| Crystal | Space group | Case | Theory | Remark | Result | experimental value |
|---|---|---|---|---|---|---|
| zinc-blende aluminium arsenide | F-43m, No. 216 | Sn_As | r2SCAN with HSE06 band edges | this method missed its lab check | (+1/0) level relative to the valence band maximum 0.35 eV; donor ionization energy (+1/0) 1.73 eV; acceptor ionization energy (0/-1) 0.91 eV; (0/-1) level's depth below the conduction band minimum 1.18 eV | - |
| In interstitial in carbon-doped oxide (SiCOH) with CH3:Si = 2:3 | - | mean over cells' lowest sites | PBEsol on r2SCAN geometries | not checked against measurements; the glass is a bond-switching model | (+1/0) level relative to the valence band maximum 4.31 eV | - |
| monoclinic ZrO2 | P21/c | S on O's site, on the O site with 3 Zr neighbours at a mean 2.09 Å, net spin 0 μB at charge +2 and 1 μB at charge +1 | DFT (r2SCAN) | it has rearranged away from the named sites; one charge is never the lowest (negative U); this method missed its lab check | (+2/+1) level relative to the valence band maximum 1.78 eV; (+2/+1) level's depth below the conduction band minimum 2.38 eV | - |
| 4H-carborundum | - | Be_Si, on the 2b site with 4 C neighbours at a mean 1.89 Å | hybrid DFT (HSE06) | may be too deep; a lower state may be missing; the host's gap may be too narrow | acceptor ionization energy (0/-1) 0.40 eV; (0/-1) level's depth below the conduction band minimum 2.74 eV; (-1/-2) level relative to the valence band maximum 1.13 eV; (-1/-2) level's depth below the conduction band minimum 2.01 eV | SiC (6H, P63mc): defect level above the valence band 0.42 eV (for Be, acceptor, shallow Be centres at Si site), defect level above the valence band 420 meV (for Be, 300 to 1000 K, acceptor, Hall data), defect level above the valence band 600 meV (for Be, 300 to 1000 K, acceptor, second of two levels, Hall data), defect level above the valence band 0.6 eV (for Be, acceptor, second of two levels, p-type, Hall effect) |